DFT results

Formula & Functional & Remark & Result \\
\hline
crystalline MoPt electrode on amorphous ZrO$_2$, with 2 interfacial O atoms per nm² & r²SCAN & a learned potential made the glass; this method failed its lab check & effective metal work function 4.628 eV \\
Fm-3m Co(100) on Cmcm Pd3Te2(010) & r2SCAN+rVV10 & - & work of separation (WoS) 2.45 J m-2; minimum distance across the interface d$_{min}$ 2.49 Å; contact potential difference Φ(Co) − Φ(Pd$_3$Te$_2$) -0.26 eV \\
amorphous Hf$_{0.9}$Al$_{0.1}$O$_{1.95}$/1L WSe$_2$ & r²SCAN & a learned potential made the glass; this method failed its lab check & density of the dielectric 8.418 g/cm3; ion-clamped dielectric constant of the insulator 3.997 \\
cubic LaAlO$_3$(110) on top of bcc Nb(110) & r2SCAN+rVV10 & an idealized interface; this method failed its lab check & relaxed-ion A/C of the interface 0.1 m²/F; EOT increase with ions allowed to relax 0.0 Å \\
Be$_5$Au deposited on Si(111) & r²SCAN & - & interface energy E$_{int}$ 0.69 J m-2 \\
Pnma TiSi(001) on Pnma BaCO3(001) & r2SCAN+rVV10 & - & minimum distance across the interface d$_{min}$ 2.03 Å; interfacial dipole energy 3.19 eV \\
orthorhombic Ge$_2$ON$_2$(110) on top of orthorhombic Ta$_3$N$_5$(110) & r2SCAN+rVV10 & - & work of separation (WoS) 1.80 J m-2; minimum distance across the interface d$_{min}$ 1.82 Å; interfacial dipole energy 0.60 eV \\
hexagonal MnAs(10$\bar{1}$0) on top of C49 ZrSi$_2$(010) & r2SCAN+rVV10 & - & work of separation (WoS) 2.34 J m-2; minimum distance across the interface d$_{min}$ 2.57 Å; contact potential difference Φ(MnAs) − Φ(ZrSi$_2$) 1.58 eV \\